Calculated properties

ordered ZnTe0.2S0.8 (I-4m2, #119) by r2SCAN+rVV10 → ρ 4.62 g/cc, energy relative to competing phases 40 meV/atom, E_coh 3.17 eV/atom
Cs2YbCl4 (I4/mmm, #139) by r2SCAN+rVV10 → shear modulus G 9 GPa, modulus of elasticity 25 GPa
BaHfSe3 (P-1, #2) by r2SCAN+rVV10 → shear modulus G 15 GPa, modulus of elasticity 39 GPa
Cu15AuP16N32 (I-4, #82) by DFT (r2SCAN) → bulk modulus 219 GPa